{"compound": "Pd2Au5Hg2", "space_group": "C2/m", "method": "SOGGA", "ΔHf [eV/atom]": -0.1}
{"compound": "(11-20)-oriented CuGeAsSe surface", "space_group": "R3m", "system": "thickness t = 3.9 Å", "method": "BEEF-vdW", "calculated min. direct gap [eV]": 1.010}
{"compound": "BSe", "space_group": "P-3m1", "method": "HSE06+D3", "volume [Å^3/atom]": 17}
{"compound": "(010)-oriented Sc2SiSe surface", "space_group": "Cmcm", "system": "thickness t = 10.4 Å", "method": "WC", "work function Φ [eV]": 3.6}
{"compound": "LaCO", "space_group": "C2/m", "system": "(010) surface, 5.9 Å film", "method": "PBEsol", "CBM depth below vacuum [eV]": 1.6}
{"compound": "(11-20)-oriented LaLuO3 surface", "space_group": "P63/mmc", "system": "thickness t = 3.8 Å", "method": "r²SCAN", "CBM depth below vacuum [eV]": 1.7}
{"compound": "TaSe4", "space_group": "P4/mcc", "method": "PBEsol", "electronic density of states near the Fermi level (within about 0.4 eV) [states/eV per atom]": 0.263}
{"compound": "FeWO4Cl", "space_group": "P4/nmm", "system": "neutral point defect Cl_i, 28 atoms/cell", "method": "rVV10", "remark": "not the ground state", "calculated largest spacing between adjacent energy levels near the Fermi level [eV]": 0.330, "calculated energy separation between the highest filled and lowest empty states [eV]": 0.000}
{"compound": "K2Li2SnTe4", "space_group": "Fmm2", "system": "(110) surface, 4.3 Å film", "method": "PBEsol", "surface energy per unit area [J m-2]": 0.2}
{"compound": "Hg2Sb2O7 pyrochlore", "system": "neutral point defect Hg_Sb, vs. pure elements, 44 atoms/cell", "method": "PBEsol", "remark": "doubtful: a missing or small moment may come from starting with too little spin, or none", "formation energy E_f [eV]": 7.3}
{"compound": "Mo2CoNi3Si6", "space_group": "Pm", "method": "WC", "remark": "doubtful: it includes the strain energy of another functional's geometry", "ΔHf [eV/atom]": -0.3}
{"compound": "Ni9CuSi2", "space_group": "P4/mmm", "system": "neutral point defect v_Ni (site 2 of 4), 48 atoms/cell", "method": "r²SCAN", "electronic density of states near the Fermi level (within about 0.4 eV) [states/eV per atom]": 0.800, "spin polarisation near the Fermi level [%]": -42.50, "total spin moment per cell [μ_B]": 10.5, "largest on-site spin moment [μ_B]": 0.604}
{"compound": "CsCl-type RuAl", "system": "point defect Be_Ru, sublattice concentration 1/16", "method": "HSE06", "electronic density of states near the Fermi level (within about 0.4 eV) [states/eV per atom]": 0.444}
{"compound": "La4PtNi3", "space_group": "Pmm2", "method": "PBEsol", "electronic density of states near the Fermi level (within about 0.4 eV) [states/eV per atom]": 0.806, "shear modulus (VRH average) [GPa]": 18.77, "polycrystalline Young's modulus (Hill) [GPa]": 51.69, "maximum phonon frequency at Γ (simulation cell) [cm⁻¹]": 134.6, "polycrystalline Poisson's ratio ν (Hill average)": 0.377, "vL (polycrystal) [km s⁻¹]": 3.327}
{"compound": "TaNbAgS4", "space_group": "P3m1", "method": "LDA", "calculated band-gap energy [eV]": 0.0}
{"compound": "Pb4Cd2Se5Te", "space_group": "P-3m1", "method": "optB88-vdW", "remark": "without LO-TO splitting", "highest optical phonon frequency at Γ [cm⁻¹]": 146}
{"compound": "Cs2GeSe4", "space_group": "C2/m", "system": "point defect Ba_Cs (site 2 of 2), sublattice concentration 1/12", "method": "PET-OMat-S (machine-learned potential)", "substitution energy E_sub [eV]": -1.3}
{"compound": "(001)-oriented CaMn4Ge6 surface", "space_group": "I-42m", "system": "thickness t = 4.4 Å", "method": "MACE-MPA-0 (machine-learned potential)", "surface energy per unit area [J m-2]": 1.2}
{"compound": "(101)-oriented Zr4TiZn surface", "space_group": "P4/mmm", "system": "thickness t = 12.0 Å", "method": "r²SCAN", "surface energy per unit area [J m-2]": 1.9}
{"compound": "chalcopyrite AgInSe2", "system": "point defect Sc_Ag, sublattice concentration 1/10", "method": "r²SCAN", "remark": "doubtful: the moment doesn't fit the electron count, so bands are partly filled on this k-mesh", "total spin moment per cell [μ_B]": 1.499, "largest on-site spin moment [μ_B]": 0.387}
{"compound": "CeIr2Ge2", "space_group": "P4/nmm", "system": "(100) surface, 8.4 Å film", "method": "PBEsol", "mean nearest-neighbour (NN) spacing [Å]": 2.558, "distance between the top and bottom atomic planes of the slab [Å]": 6.799, "shortest nearest-neighbor distance [Å]": 2.431}
{"compound": "ordered Mg0.2Cd0.8S", "space_group": "I-4m2", "method": "PBEsol", "calculated band-gap energy [eV]": 1.3}
{"compound": "(110)-oriented rock-salt GaN surface", "space_group": "Fm-3m", "system": "thickness t = 13.4 Å", "method": "r²SCAN", "mean nearest-neighbour (NN) spacing [Å]": 2.048, "distance between the top and bottom atomic planes of the slab [Å]": 11.79, "shortest nearest-neighbor distance [Å]": 1.977}
{"compound": "Cd5ZnS5Se", "space_group": "Cm", "system": "neutral Se-on-S antisite (site 4 of 5), 36-atom cell, from the pure elements", "method": "N12", "remark": "doubtful: it includes the strain energy of another functional's geometry", "formation energy E_f [eV]": 0.0}
{"compound": "Ca6MoWO12", "space_group": "R-3", "method": "r²SCAN", "volume [Å^3/atom]": 14}
{"compound": "HfZrSSe3", "space_group": "Cm", "method": "r2SCAN+D3(BJ)", "volume [Å^3/atom]": 25}
{"compound": "TaMn5", "space_group": "Cmmm", "method": "r²SCAN", "remark": "doubtful", "ΔHf [eV/atom]": 0.1}
{"compound": "A15 Mo3Si", "system": "point defect Cu_Si, sublattice concentration 1/8", "method": "MACE-MPA-0 (machine-learned potential)", "substitution energy E_sub [eV]": 1.5}
{"compound": "Sr2RuCuZn6", "space_group": "C2/m", "method": "PET-OMat-S (machine-learned potential)", "volume [Å^3/atom]": 21}
{"compound": "BaTiH4", "space_group": "R-3m", "method": "optB86b-vdW", "remark": "doubtful: the cell's symmetry or starting geometry may have kept it from a lower structure", "electronic density of states near the Fermi level (within about 0.4 eV) [states/eV per atom]": 0.488}
{"compound": "(010)-oriented NbV2W3Mo6 surface", "space_group": "Cmmm", "system": "thickness t = 9.4 Å", "method": "PBEsol", "electronic density of states near the Fermi level (within about 0.2 eV) [states/eV per atom]": 0.998}
{"compound": "Ta2Nb2V3C7", "space_group": "R-3m", "system": "point defect Si_C (next to 6 V), 4.76% Si doping", "method": "r2SCAN+SOC", "electronic density of states near the Fermi level (within about 0.4 eV) [states/eV per atom]": 0.473}